Formula; Space group; Case; Functional; Remark; Substitution energy [eV]
In1 N6 Sc5; P3̄m1, #164; Sn(In) defect, sublattice concentration 1/4; rev-vdW-DF2; doubtful: it includes the strain energy of another functional's geometry; 0.54
Pb3 S1 Se1 Te1; P3m1, #156; Bi(Te) defect, sublattice concentration 1/4; PET-MAD-S 1.6 (machine-learned potential); -; 1.50